formula & case & theory & minimum Ag–Mo separation [angstrom] & minimum Ag-Ag distance [angstrom] & net Bader charge of the Ag solute atom [e] & solute-induced expansion normal to the boundary (relative to the clean boundary) [angstrom] \\
\hline
Ag at the Σ17 [001] (530) STGB in Mo (bcc) & substitutional at Mo site, 3.46 solute atoms/nm² & DFT-r2SCAN & 2.77 & 3.15 & -0.47 & 0.07 \\